First-principles data

With r²SCAN, we obtain for LuYAu2 (Fm-3m, #225) a net magnetic moment of 0.00 μB per atom.

Calculations on SrNiGe2 (Cmcm) with r²SCAN yield a volume of 19.7 Å³ per atom.